Simulation summary

Task: estimate the PBEsol+D3 result for Al4 Ga1 In1 Sb6 (Cm) (remark: doubtful: it includes the strain energy of another functional's geometry).
Answer: formation energy from the elements -0.10 eV/atom

Q: What does PET-MAD-S 1.6 (machine-learned potential) give for a neutral Sn-site vacancy (9-fold site) in Sn4 Ti5 (P6₃/mcm) (Ti-rich case, periodic cell with 36 atoms)?
A: The formation energy E_f is 2.37 eV.

Task: estimate the r²SCAN result for a neutral Co vacancy (next to 3 Ga and 6 Hf) in Hf3Co2Ga4 (P3) (27-atom cell, from the pure elements).
Answer: formation energy E_f 1.57 eV

Task: estimate the DFT-LDA result for HfWC (P31m).
Answer: density of states within about 0.4 eV of the Fermi energy 0.490 states/eV per atom

Q: What does r²SCAN give for Br substituting for N in MgMoN2 (P63/mmc) (1 in 16)?
A: The lattice parameter along the a axis is 2.950 Å, the length of lattice vector c is 10.85 Å, the mean dopant-site bond length (CN = 6) is 2.407 Å and the lattice volume change on a per-atom basis is 6.003 %.

Task: estimate the GGA-PBEsol result for a neutral I vacancy (site 1 of 2) in Na2TlBiI6 (R3) (30-atom cell).
Answer: net spin magnetic moment per cell 1 Bohr magnetons and maximum site-projected spin moment 0.415 Bohr magnetons

Q: What does GGA-PBEsol give for Al2 C1 Ti6 (111) (Fm3̄m) (18.9 Å slab)?
A: The average nearest-neighbor distance is 2.250 Å, the separation of the film's two opposite outermost atomic planes is 16.64 Å and the shortest interatomic distance is 2.039 Å.

Q: What does r²SCAN give for the (010) surface of PtSn2 (P21/c) (13.1 Å film)?
A: The average nearest-neighbor distance is 2.646 Å, the separation of the film's two opposite outermost atomic planes is 11.39 Å and the shortest interatomic distance is 2.615 Å.

Task: estimate the r²SCAN result for a neutral O vacancy in Zr5Ge3O (P63/mcm) (36-atom cell).
Answer: mean outward relaxation of the nearest neighbours around the defect 0.032 Å and largest displacement magnitude among host-lattice atoms 0.050 Å

Q: What does r2SCAN+rVV10 give for the (110) surface of HfAgZn (I4mm) (10.8 Å film)?
A: The work function φ is 4.20 eV.

Q: What does MACE-MPA-0 (machine-learned potential) give for Pb7Ge5O16 (Pm) (remark: doubtful: it relaxed to a cell whose proportions differ from the given one's by over 8%)?
A: The formation energy from the elements is -1.21 eV/atom.

Q: What does HSE give for Au1 V1 (010) (P2₁/m) (6.9 Å slab)?
A: The theoretical band gap Eg is 0.00 eV.

Task: estimate the r2SCAN+rVV10 result for a neutral Ir-on-Cr antisite in CrIr3 (P63/mmc) (24-atom cell).
Answer: density of states within about 0.4 eV of the Fermi energy 0.801 states/eV per atom, spin polarization near the Fermi level 34.07 %, net spin magnetic moment per cell 5.989 Bohr magnetons and maximum site-projected spin moment 2.213 Bohr magnetons

Q: What does DFT-LDA give for a neutral Ga-site vacancy in Ga1 In3 Se4 (R3m) (32-atom cell, μi = μi(pure element)) (remark: doubtful: it includes the strain energy of another functional's geometry)?
A: The formation energy E_f is 2.44 eV.

Q: What does GGA-PBEsol give for substitutional Ru (site 1 of 2) in 4H-metallic silver (P6₃/mmc) (1 out of 36) (remark: doubtful)?
A: The net spin magnetic moment per cell is 0.677 Bohr magnetons and the maximum site-projected spin moment is 0.538 Bohr magnetons.

Q: What does HSE give for Ba substituting for La in LaYIrZn (F-43m) (1 in 8)?
A: The density of states within about 0.4 eV of the Fermi energy is 0.460 states/eV per atom.

Q: What does DFT-LDA give for substitutional Cr in gray tin (elemental tin) (1 out of 32)?
A: The density of states within about 0.4 eV of the Fermi energy is 0.215 states/eV per atom and the maximum site-projected spin moment is 3.298 Bohr magnetons.

Q: What does HSE give for GaAl4As2Sb3 (R3m) (remark: doubtful: it includes the strain energy of another functional's geometry)?
A: The formation energy from the elements is -0.38 eV/atom.

Task: estimate the GGA-PBEsol result for Ba1 Ga2 Se4 (Cccm).
Answer: K0 30 GPa

Task: estimate the r²SCAN result for a thin (001)-oriented layer of Mg1 Sn1 Zr1 (~8 Å thick, indexed on the ordered crystal's axes, outermost Sn replaced by Ge).
Answer: density of states within about 0.2 eV of the Fermi energy 0.789 states/eV per atom

Q: What does SG4 give for Li2 N5 Ta3 (110) (C2/m) (7.7 Å slab)?
A: The work function φ is 2.85 eV.

Q: What does r²SCAN give for a neutral Sr-site vacancy in Ni3 Pd1 Sn4 Sr2 (P4̄m2) (supercell size: 30 atoms)?
A: The density of states within about 0.4 eV of the Fermi energy is 0.603 states/eV per atom.

Task: estimate the PBEsol+SOC result for Eu1 Hg1 (110) (Pm3̄m) (5.4 Å slab).
Answer: net spin moment 3.57 μ_B/atom

Q: What does GGA-PBEsol give for Al4 Co5 Cr1 (110) (P4/mmm) (4.0 Å slab)?
A: The surface energy γ is 2.43 J m⁻².

Q: What does BEEF-vdW give for a neutral N-site vacancy (next to 5 Ta) in Mo1 N6 Ta5 (P31m) (supercell size: 36 atoms)?
A: The density of states within about 0.4 eV of the Fermi energy is 0.285 states/eV per atom.

Task: estimate the r²SCAN result for Sb2 Sc3 Te1 (100) (C2/m) (14.5 Å slab).
Answer: work function φ 3.57 eV

Q: What does GGA-PBEsol give for a neutral O-site vacancy (next to 4 Y) in Ni2 O7 Y2 (Fd3̄m) (44-atom cell, μi = μi(pure element)) (remark: doubtful)?
A: The formation energy E_f is 4.70 eV.

Q: What does v2-sregTM give for ScHfRhCo (F-43m)?
A: The density of states within about 0.4 eV of the Fermi energy is 0.525 states/eV per atom, the spin polarization near the Fermi level is 29.72 % and the maximum site-projected spin moment is 1.209 Bohr magnetons.

Q: What does HISS give for Pt7 Sn3 (100) (C2/m) (22.8 Å slab) (remark: doubtful: it includes the strain energy of another functional's geometry)?
A: The surface energy γ is 1.18 J m⁻².

Task: estimate the mBEEF result for substitutional Co on the Cu site in As1 Ca1 Cu1 (P31m) (1 out of 9).
Answer: theoretical occupied-unoccupied gap 0.000 eV

Task: estimate the HSE result for Heusler YAg₂In (110) (7.3 Å slab).
Answer: theoretical band gap Eg 0.00 eV

Q: What does GGA-PBEsol give for a neutral Y-site vacancy (next to 2 P, 1 Si and 3 Te) in P1 Si1 Te2 Y4 (P2/m) (32-atom cell, μi = μi(pure element))?
A: The formation energy E_f is 3.91 eV.